{"compound": "monoclinic HfO2", "space_group": "P21/c", "system": "Mg on Hf's site next to Ta on Hf's site, charge -2, spin 1/2, about C1 symmetry", "method": "DD-PBE0 on HSE06 geometries", "total net spin on hafnium atoms [electrons]": 0.08, "total net spin on magnesium atoms [electrons]": 0.00, "total net spin on oxygen atoms [electrons]": 0.25, "total net spin on tantalum atoms [electrons]": 0.66}